Calculated properties

- ordered CrBr3.5Cl0.5 (Cm): r2SCAN+rVV10 (remark: doubtful) me* 1.78 m_e
- TiLi2Na2S2O2 (C2/m), under 16 GPa: TASK theoretical minimum vertical band gap 0.614 eV
- Fe7Ti2 (Fmmm): DFT-r2SCAN (remark: doubtful) electronic DOS in a window of about ±0.2 eV centered on the Fermi energy 0.602 states/eV per atom, spin polarisation of the electronic states near the Fermi level -41.64 %, largest single-site spin moment (m_max) 2.673 μB
- Au2KPO4 (I-42m): DFT-HSE06 (remark: doubtful) theoretical E_gap 0.64 eV